First-principles data

CCSD(T) with measured sublimation enthalpies and rev-vdW-DF2's formation energy of the solid predicts that the reaction Ti(CH3)Cl3(g) + 7/2 SiH3CH3(g) → TiSi2(s) + 3/2 SiCl2(g) + 3 H2(g) + 9/2 CH4(g) has a reaction enthalpy at 298 K of -0.38 eV.
ωB97M-V with measured sublimation enthalpies and rev-vdW-DF2's formation energy of the solid predicts that the reaction MoH2Cp2(g) + 4 Si2Cl6(g) → MoSi2(s) + 6 SiCl4(g) + 14/3 C2H2(g) + 2/3 CH4(g) (remark: this method missed its lab check) has a reaction enthalpy at 298 K of 5.53 eV.